r2SCAN+rVV10 predicts that the wurtzite-stannite Ag2HgSnSe4 (100) surface (terminated by AgSe over HgSnSe2) has an outer atoms move out from slab middle (Se) of 0.07 Å and an outer atoms move out from slab middle (Ag) of -0.93 Å.

r2SCAN gives the half-Heusler TiRhSb (110) surface (terminated by TiRhSb over TiRhSb) an outer atoms move out from slab middle (Ti) of -0.18 Å, an outer atoms move out from slab middle (Rh) of -0.18 Å and an outer atoms move out from slab middle (Sb) of 0.22 Å.